First-principles data

r2SCAN meta-GGA run on melt-quenched amorphous InGaZnO4 (quench rate 270 K/ps), In atom (bonded to 5 O at 2.07 to 2.31 Å), defect-free quenched configuration #8 (remark: such values missed their lab check, which had only other elements; a learned potential made the glass) finished: quadrupole coupling C_Q of ¹¹⁵In = 190 MHz, field-gradient asymmetry η = 0.48